DFT results

Compound, Symmetry, Functional, Remark, ΔH_mix relative to TaAu4 (I4/mmm) and NbAu4 (I4/mmm) [meV per atom]
TaNbAu8, "Cmmm, No. 65", SCAN, doubtful: it includes the strain energy of another functional's geometry, -1.338